Simulation summary

r2SCAN run on Sc2MgCoC in P4/mmm, tetragonal finished: magnetic moment per atom = 0.00 Bohr magnetons per atom